amorphous In-Zn-O with In:Zn = 1:5, In atom (bonded to 6 O at 2.11 to 2.44 Å), pristine, quenched model 5 | HSE06 on r²SCAN geometries (remark: such values missed their lab check, which had only other elements; a learned potential made the glass) | ¹¹⁵In C_Q: 123 MHz
the aqueous cleavage of the Sn-O bond of Sn(CH3)(OH)2-OSn(OH)2CH3 (a cluster model of a tin-oxo resist) by HBr, 3 further explicit waters, etchant at 1 mol/L, its parts already together, a path on which the metal first binds the new group | LC-ωPBE-D3(BJ)/SMD//B3LYP-D4 (remark: this method missed its lab check; the metal has fewer neighbors than in many solids, so may react far more easily than its film; the metal may hold too few waters; ωB97M-V's barriers on metals are below measured ones; forms with a further bridge, which can be much lower, were left out) | Gibbs free energy barrier at 25 °C (largest rise from the reactants or any preceding minimum): 22.2 kJ mol⁻¹ | common logarithm of the transition-state theory (TST) rate per bond per second with 1 molar pre-associated etchant at 25 °C: 8.9